optB88-vdW run on Ge5Si2C [Cmm2] (remark: without LO-TO splitting) finished: maximum zone-center phonon frequency (no LO-TO splitting) = 548 cm⁻¹